Computed values

At the r2SCAN level, CaHf3Pt3CuSn3Sb [R3m] shows a magnetic moment of 0.00 μB per atom.